| Crystal | System | Theory | Mean bond length from Ti to ammonia [Å] | Mean bond length from Ti to oxo [Å] | Mean bond length from Ti to water [Å] | Number of hydrogen bonds donated to the outer waters | Number of hydrogen bonds accepted from the outer waters |
|---|---|---|---|---|---|---|---|
| TiO(NH3)(H2O)4²⁺ (aq) | octahedral coordination, spin singlet | B3LYP-D4/C-PCM with 12 explicit outer waters | 2.178 | 1.654 | 2.101 | 9 | 2 |